First-principles data

DFT-LDA gives a sheet of Pt3SSe5 (remark: doubtful) an electron affinity of 4.5 eV.
DFT (PBE) gives a sheet of Tl2O (-3% biaxial strain in its plane) an electron affinity of 3.9 eV.
DFT (PBE) gives a sheet of W2Se3S (+3% uniaxial strain along a shortest lattice vector, other dimensions held) an electron affinity of 3.9 eV.
DFT (PBEsol) predicts that a sheet of LaYGeI2 (remark: doubtful) has an electron affinity of 4.4 eV.
HSE06@PBE gives a sheet of Al5Ga3Te4Se4 (-1.6% biaxial strain in its plane) (remark: doubtful) an electron affinity of 3.5 eV.
DFT (PBEsol) gives a sheet of Bi2InSbTe6 (remark: doubtful) an electron affinity of 4.8 eV.
DFT (PBEsol) gives a sheet of MgPbO2 (-3% biaxial strain in its plane) (remark: doubtful) an electron affinity of 1.3 eV.
DFT (PBEsol) gives a sheet of SnSb2Te4 an electron affinity of 4.4 eV.
MS2 gives a sheet of WMoSe4 an electron affinity of 3.9 eV.
DFT (PBE) predicts that a sheet of InSbSeTe2 (+3% biaxial strain in its plane) (remark: doubtful) has an electron affinity of 5.1 eV.
rSCAN predicts that a sheet of Sn2SSe has an electron affinity of 3.2 eV.
DFT (PBEsol) predicts that a sheet of Sb2Te3 (-0.8% uniaxial strain along a shortest lattice vector) has an electron affinity of 4.2 eV.